{"formula": "Ni₂Co₄Hf₃Si₆", "sg": "No. 69", "xc": "r²SCAN", "remark": "doubtful: it includes the strain energy of another functional's geometry", "E − E(F222 ordering) [meV per atom]": -11.52}
{"formula": "ScGeSbTe4", "sg": "P2", "xc": "GGA-PBE", "remark": "doubtful: it includes the strain energy of another functional's geometry", "E − E(F222 ordering) [meV per atom]": 9.977}